Simulation summary

Q: What does DFT-r2SCAN give for Mo segregated at the fcc Cu Σ5 (310)[001] symmetric tilt GB (substituting for Cu, 1.24 solute atoms per nm²)?
A: The d$_{min}$(Mo-Cu) is 2.65 Å, the Bader charge on the molybdenum solute is 0.68 e and the additional expansion perpendicular to the boundary plane vs. the clean boundary is 0.04 Å.